Computed values

[rev-vdW-DF2] Al8C5S2 (space group P-3m1, No. 164): density = 2.76 g/cm³, energy above competing phases = 24 meV/atom
[a learned potential, on a structure that the potential relaxed and DFT didn't] Sc3Pt2AuSiAs2 (space group Imm2, No. 44): volume by a learned potential, on a structure that it relaxed and DFT didn't = 18.97 Å³ per atom, formation energy by a learned potential, on a structure that it relaxed and DFT didn't = -1.007 eV per atom, energy above rivals by a learned potential, on a structure that it relaxed and DFT didn't = 190 meV per atom
[Boltzmann equation in r2SCAN] monoclinic GaAlO3 (space group C2/m, No. 12), temperature: 300: mean lattice thermal conductivity in r2SCAN at 300 K = 26.5 W/(m K), lattice thermal conductivity in its worst direction at 300 K by the Boltzmann equation in r2SCAN = 19.20 W/(m K), ratio of the best direction's lattice thermal conductivity to the worst's at 300 K by the Boltzmann equation in r2SCAN = 1.93, mean width of the phonons, as a share of their frequency, at 300 K by the Boltzmann equation in r2SCAN = 0.90 %, share of the lattice thermal conductivity that is tunnelling between modes at 300 K by the Boltzmann equation in r2SCAN = 1.00 %
[HSE06] CuCdO2 (space group P4/mmm, No. 123), carriers: holes (remark: or more, without spin-orbit coupling): hole mass in HSE06, in the heaviest direction = 50 mₑ